Calculated properties

RPA@r2SCAN run on Fe₂LiPSi (I4mm) finished: formation energy per atom = -0.33 eV/atom
PET-OMat-S (machine-learned potential) run on Zr3CoNi2Si3 (P-62m) finished: formation energy per atom = -0.78 eV/atom
SevenNet-l3i5 (machine-learned potential) run on AlCu₂Se₄Tl (I-4) finished: formation energy per atom = -0.44 eV/atom
r2SCAN run on Mg4Rh3Ni (R-3m) finished: formation energy per atom = -0.40 eV/atom
r2SCAN-L run on Pt₂S₂Se₄Ti (P3m1) (remark: doubtful: it includes the strain energy of another functional's geometry) finished: formation energy per atom = -0.71 eV/atom
MS-B86bl run on ordered In₁.₅Ga₀.₅BAs₃ (P3m1) (remark: doubtful: it includes the strain energy of another functional's geometry) finished: formation energy per atom = 0.09 eV/atom
LDA run on ordered In₀.₂₅Al₀.₇₅Se (P6₃mc) (remark: doubtful: it includes the strain energy of another functional's geometry) finished: formation energy per atom = -0.62 eV/atom
PBEsol run on AgPd₂Sn (P4/mmm) finished: formation energy per atom = -0.33 eV/atom
SOGGA run on AgBa₂CuN (P4/mmm) finished: formation energy per atom = -0.25 eV/atom
vdW-DF run on ordered Cd₀.₈Hg₀.₂Se₀.₂Te₀.₈ (I-4m2) finished: formation energy per atom = -0.41 eV/atom
r2SCAN run on Mn₂P (I4/mcm) finished: formation energy per atom = -0.02 eV/atom
PET-OMat-S (machine-learned potential) run on CaCuGe₂Si (I4mm) finished: formation energy per atom = -0.28 eV/atom
r2SCAN+D3(BJ) run on S₂Se₄Ti₃ (P3m1) finished: formation energy per atom = -1.40 eV/atom
r2SCAN+SOC run on YIrZn (Cmcm) finished: formation energy per atom = -0.73 eV/atom
MS-B86bl run on Cd₂Ga₂Sr (I4/mmm) (remark: doubtful: it includes the strain energy of another functional's geometry) finished: formation energy per atom = -0.37 eV/atom
vdW-DF2 run on LaNbO₆Sr₂ (Fm-3m) finished: formation energy per atom = -3.33 eV/atom